Simulation summary

amorphous InGaZnO4 (cooled at 270 K/ps), O atom (bonded to 2 Ga and 1 Zn; 3.58 Å from the defect) at an O vacancy (charge +2; the missing O was bonded to 3 In and 1 Zn; nearest metals In at 1.8 Å, Zn at 2.2 Å, In at 2.4 Å, In at 2.6 Å and Zn at 3.3 Å) by r2SCAN (remark: such values missed their lab check; a learned potential made the glass; includes a lasting rearrangement of the glass) => NQCC C_Q for ¹⁷O 5.03 MHz, quadrupolar asymmetry parameter η_Q 0.79
H2PO4⁻-assisted hydrolysis of the Si–N bond in Si(NHSiH3)2(OH)-NHSiH3 (a silicon nitride cluster model) in aqueous solution, plus 3 explicit H2O, etchant conc. 1 M, proceeding associatively by LC-ωPBE-D3(BJ)/SMD//B3LYP-D4 (remark: this method missed its lab check; ωB97M-V's Si-N barriers are far below those from measured etch rates) => activation free energy at 25 °C (largest rise from the reactants or any earlier minimum) 74.9 kJ/mol, decadic logarithm of the Eyring–Polanyi rate per bond in s⁻¹ at 25 °C with etchant at 1 mol dm⁻³ -0.3